Re_6/NiAl(110) (clean surface)
functional: r²SCAN+rVV10
remark: this method missed its lab check; reactions weren't searched for, so a lower one may exist
energy of the surface-bond-breaking configuration relative to the lowest-energy intact configuration: 0.14 eV

amorphous In-Ga-Zn oxide (In:Ga:Zn = 5:1:6), O atom (bonded to 3 In and 1 Zn; 3.21 Å from the defect) at an O vacancy (charge +2; the missing O was bonded to 1 In and 3 Zn; nearest metals Zn at 2.2 Å, In at 2.3 Å, Zn at 2.3 Å, Zn at 2.9 Å and Zn at 3.7 Å)
functional: DFT (r2SCAN)
remark: not checked against measurements; a learned potential made the glass; includes a lasting rearrangement of the glass; without the cell's charged background, about 0.2 eV higher per unit of positive charge; with the core hole its sign may differ
O 1s XPS binding energy shift (initial-state approximation) referenced to the mean of all O sites in the defect-free film: 0.33 eV
initial-state chemical shift of the O 1s XPS binding energy from the same atom's defect-free value: 0.07 eV

OsSi [Pm-3m], free-standing 2.97 nm thick (111) film, 35 atomic layers, both faces Si-terminated, 300 K, current along [1-21]
functional: PBEsol + non-self-consistent spin-orbit coupling on rescaled r²SCAN geometries
remark: not checked against measurements
width-normalised ballistic conductance for a chemical potential shift of -0.2 eV: 16.0 G₀/nm
width-normalised ballistic conductance for a chemical potential shift of -0.1 eV: 13.1 G₀/nm
width-normalised ballistic conductance for a chemical potential shift of +0.1 eV: 10.0 G₀/nm
width-normalised ballistic conductance for a chemical potential shift of +0.2 eV: 9.38 G₀/nm

gallium nitride, phosphorus-manganese pair (PN–MnGa), charge +1, spin 3/2, about Cs symmetry, nucleus: Ga with 4 N at 1.92 to 1.98 Å, 2.89 Å from the atom with the most spin, mean of 2 alike
functional: hybrid DFT (HSE06)
remark: the isotropic part lacks core polarization
⁶⁹Ga isotropic hyperfine coupling: 14.4 MHz
Ga-69 dipolar hyperfine constant A_dip (A∥ = A_iso + 2A_dip): 1.08 MHz

(101) surface of α-cristobalite SiO2 with 4.9 Q³ silanols per nm², reaction O-SiMeCl2* + NH3 → O-SiMeCl(NH2)* + HCl (co-reactant's ligand exchange; following O-H* + SiMeCl3 → O-SiMeCl2* + HCl; the grafted Si is bonded to one O of the surface), simulation cell of area 1.63 nm²
functional: RPBE//r²SCAN+rVV10
remark: not checked against measurements
reactant adsorption energy (negative if bound): -0.40 eV
reaction energy with reactants and products at infinite separation: 0.27 eV
reaction energy from separated reactants to separated products at the most favorable site found: 0.23 eV
reaction energy from isolated reactants to adsorbed products (before desorption): 0.17 eV
desorption energy of the gaseous byproduct: 0.10 eV

amorphous In-Ga mixed oxide with a molar In-to-Ga ratio of 3:1, In atom (bonded to 6 O; 3.40 Å from the defect) at an O vacancy holding one H (charge +1; as H on metal; the missing O was bonded to 2 In and 2 Ga; nearest metals Ga at 1.9 Å, In at 2.3 Å, Ga at 2.4 Å, In at 2.5 Å and Ga at 3.4 Å)
functional: DFT (r2SCAN)
remark: not checked against measurements; a learned potential made the glass; the structure isn't a minimum in HSE06; includes a lasting rearrangement of the glass; without the cell's charged background, about 0.2 eV higher per unit of positive charge; with the core hole its sign may differ
In 1s XPS binding energy shift (initial-state approximation) referenced to the mean of all In sites in the defect-free film: -0.31 eV
initial-state chemical shift of the In 1s XPS binding energy from the same atom's defect-free value: 0.07 eV

TiSi2(001) (Strukturbericht C54, clean surface), C atom (in C6H18N3Ti; bonded to 3 H and N; 5.1 Å above the adsorbate-free surface's top heavy atom; one of 5 alike) of reacted TiCp(NMe2)3 (split into C6H18N3Ti (on Si and Ti) and C5H5 (on Ti)), adsorbed at an areal density of 0.64/nm²
functional: PBEsol ΔSCF on r²SCAN+rVV10 geometries
remark: not checked against measurements; the thin slab distorts; the surface is metastable, as it has a lower form; other products may be lower; the hole is probably overscreened in this small cell; a charge-transfer final state, so the main line may lie higher
core-level C 1s binding-energy shift (relative to C bonded to 3 H and N in gaseous TiCp(NMe2)3, after adding the adsorbate-free surface's work function): -0.87 eV

ordered Hf0.5Zr0.5O2 [Pc], tantalum-strontium pair (TaHf–SrHf), polar orthorhombic phase, Hf and Zr in alternate (001) planes, charge 0, spin 1/2, about C1 symmetry, nucleus: Hf with 7 O at 2.03 to 2.26 Å, 2.08 Å from the atom with the most spin
functional: r²SCAN on HSE06 geometries
remark: this charge is never the stable one; the isotropic part lacks core polarization
isotropic hyperfine coupling constant of ¹⁷⁷Hf: -22.9 MHz
axial part (A∥ − A_iso)/2 of the ¹⁷⁷Hf hyperfine tensor: -0.80 MHz